Calculated properties

* SrBaHf2O6 [Fm-3m]: MACE-MPA-0 (machine-learned potential) bulk modulus 162 GPa
* TiTaVSi6 [P2, no. 3], -2% biaxial strain in the (001) plane: AM05 DOS near EF (about ±0.2 eV) 0.273 states/eV per atom, E_strained − E_unstrained 16.84 meV atom⁻¹, average in-plane normal stress (+ tensile, − compressive) -10.28 GPa
* lithium niobate-type TiFeO3, +1.5% biaxial strain in the (0001) plane: DFT-PBEsol ε⊥ (normal to the (0001) plane) -1.566 %
* smithsonite (ZnCO3) [R-3c], on the lattice of NiCO3: DFT-r2SCAN harmonic mean of the directional hole effective masses 1.633 m_0
* CdTe, +1% biaxial strain in the (110) plane: DFT (LDA) calculated lowest direct band-gap energy E_dir 0.398 eV [experiment: unstrained CdTe (F-43m): band gap 1.5 eV (bulk)]
* La2ScAlO6 [P4/mmm], at 2.5 GPa: DFT-r2SCAN (remark: without LO-TO splitting) ω_max(Γ) 773 1/cm
* MnBr2 [C2/m, no. 12], +4.5% shear strain between [010] and [001]: rev-vdW-DF2 magnetization M 0.0 μB/atom
* CdHgBe3Se5 [Imm2], -1.2% uniaxial strain along [100]: vdW-DF2 harmonic mean of the directional hole effective masses 0.335 m_0
* Cu2NF [P-4m2, no. 115], at 5 GPa: WC DOS near EF (about ±0.2 eV) 0.314 states/eV per atom, ⟨vF⟩ 3.588 10⁵ m/s
* PtSb4 [Ccce, no. 68]: DFT-r2SCAN DOS near EF (about ±0.4 eV) 0.539 states/eV per atom
* TaNbVN3 [P3m1, no. 156]: MS2 (remark: doubtful: it includes the strain energy of another functional's geometry) formation energy from the elements -1.1 eV/atom
* L10 PtPd [P4/mmm, no. 123], -1.5% biaxial strain in the (001) plane, other dimensions held: rVV10 calculated electronic band gap 0.0 eV
* TiVO4 [Cmmm]: optB88-vdW magnetization M 0.2 μB/atom
* Cs4SnTeS3 [Cc, no. 9]: DFT-PBEsol theoretical density 4.057 g/cm³, mean NN distance 2.916 Å, lattice parameter a 17.27 Å, length of lattice vector b 10.23 Å, lattice constant c 9.836 Å, β (conventional cell) 124.6 degrees
* KInSe2 [I-42d, no. 122], -2% biaxial strain in the (001) plane: DFT-PBE lattice parameter a 7.419 Å, lattice constant c 10.09 Å, theoretical density 3.729 g/cm³, mean NN distance 2.777 Å, shortest K nearest-neighbour distance 3.256 Å, maximum distance from K to its first-shell neighbors 3.256 Å
* MnFeCo2 [P4/mmm]: MACE-MPA-0 (machine-learned potential) arithmetic mean of the Voigt and Reuss shear moduli 93.81 GPa, polycrystalline Young's modulus (Hill) 242.2 GPa, ν_VRH 0.291, polycrystalline P-wave velocity 6.272 km s⁻¹, transverse acoustic velocity vT in polycrystalline form 3.404 km s⁻¹, Debye temperature ΘD from the average sound velocity 497.8 K